| Compound | Space group | System | Theory | Workfunction [eV] |
|---|---|---|---|---|
| MgZnO2 (010) surface | No. 65 | thickness t = 11.8 Å | PBE | 5.06 |